Simulation summary

| compound | space group | case | functional | result |
|---|---|---|---|---|
| Rh2Al2Sn | P-3m1 | lattice fixed to that of Rh2In2Sn | r²SCAN | mean distance to the nearest neighbour 2.634 Å; mean distance from the Al site to its 11 nearest neighbours 2.975 Å |
| Al6P5As | P3m1 | at 1.5 GPa | PET-OMAD-S+D3(BJ) (machine-learned potential) | mean lattice thermal conductivity at 300 K 38.19 W/(m K); lattice thermal conductivity across the c axis at 300 K 44.12 W/(m K); lattice thermal conductivity along the c axis at 300 K 26.34 W/(m K); mean lattice thermal conductivity at 300 K with a single isotope of each element 38.19 W/(m K) |